## pristine Ru(0001), reaction CCTBA → CCTBA* (between the inhibitors; CCTBA = dicobalt hexacarbonyl tert-butylacetylene) at a full inhibitor layer of (dimethylamino)trimethylsilane (bound by SiMe3(NMe2) → SiC5H14N* + ½ H2; 1.9 per nm²), cell footprint 1.57 nm²
optB88-vdW//r2SCAN+rVV10 results
remark: not checked against measurements; other bonds change too; the inhibitors move aside, over an unknown barrier
reaction energy (from the separated reactants to the adsorbed products): -3.16 eV

## bare TiN(100) slab, reaction MoCl5 → MoCl4* + Cl* at a full inhibitor layer of CF3C2H4SH (bound by CF3C2H4SH → C3H4SF3* + ½ H2; 5.6 per nm²), less one molecule per cell,, cell footprint 1.78 nm²
rev-vdW-DF2//r2SCAN+rVV10 results
remark: not checked against measurements; its electronic state is in doubt
activation barrier (from the adsorbed state): 1.58 eV

## amorphous SiO2 with 4.1 OH/nm², reaction [C4H12NSi]* + Ru(cymene)(chd) → [C4H12NSi]Ru(cymene)* + chd (Ru(cymene)(chd) = (1,3-cyclohexadiene)(p-cymene)ruthenium) at a full inhibitor layer of bis(dimethylamino)dimethylsilane (bound by SiMe2(NMe2)2 + H* → SiC4H12N* + C2H7N; 2.1 per nm²), 1.45 nm² surface unit cell, gas-phase pressure of 10 Pa
transition-state theory on rev-vdW-DF2//r2SCAN+rVV10 results
remark: not checked against measurements; a spectator ligand has slipped on or left its metal; no saddle was found; one patch of a glass that a learned potential made; the products lie above the transition state; the slab has a lower form; with estimated vibrations
log10 of the net rate per site in s⁻¹, ignoring competing reactions (150 °C): -28.4
log10 of the net rate per site in s⁻¹, ignoring competing reactions (250 °C): -22.7
log10 of the net rate per site in s⁻¹, ignoring competing reactions (350 °C): -18.8

## amorphous HfO2 with 6.7 OH per nm², reaction SiMe2(C2H4CF3)(NMe2) → SiMe2(C2H4CF3)* + NMe2* (SiMe2(C2H4CF3)(NMe2) = (dimethylamino)dimethyl(3,3,3-trifluoropropyl)silane), 1.19 nm² cell
optB88-vdW//r2SCAN+rVV10 results
remark: not checked against measurements; one patch of a glass that a learned potential made; other bonds change too
reaction energy (from the separated reactants to the adsorbed products): -0.75 eV

## (110) face of tungsten with a half monolayer of atomic oxygen adsorbed in threefold hollow positions (2×1 periodicity), reaction RuCp2 → C10H9Ru* + H* (by C-H scission, on the surface's metal atoms; RuCp2 = bis(cyclopentadienyl)ruthenium), 1.13 nm² surface unit cell, gas-phase pressure of 10 Pa
transition-state theory on r2SCAN+rVV10 results
remark: this method missed its lab check on sticking probabilities; assumes that the H is carried off
log10 of the net rate per site in s⁻¹, ignoring competing reactions (150 °C): 2.4
log10 of the net rate per site in s⁻¹, ignoring competing reactions (250 °C): 1.9
log10 of the net rate per site in s⁻¹, ignoring competing reactions (350 °C): 1.6
log10 of the net rate per site in s⁻¹, ignoring competing reactions (450 °C): 1.4